Simulation summary

With r2SCAN+rVV10, we obtain for a C atom (in C11H19O2; bonded to O and 2 C; one of 2 alike) of reacted 2,2,6,6-tetramethyl-3,5-heptanedione (enol) (split into C11H19O2 (on Hf) and H (on O)) on hydroxylated monoclinic HfO2(-111), with 2.3 terminal OH and 2.3 bridging OH per nm² (coverage 0.57 per nm²) (remark: other products may be lower) a bond length d(C-O) of 1.29 Å, a shortest C-C bond distance of 1.39 Å, a maximum bond distance r_max(C–C) of 1.54 Å and a height above the topmost non-hydrogen atom of the adsorbate-free surface of 1.7 Å.